Mo6PtAg (Pm-3, #200) / PET-OMAD-S (machine-learned potential) (remark: without LO-TO splitting) / highest-frequency Γ mode without LO–TO splitting 231 cm-1
Rb2K2Sr3CaBi4 (Fmm2, #42) / vdW-DF-cx (remark: doubtful: it includes the strain energy of another functional's geometry) / ΔEf -0.71 eV/atom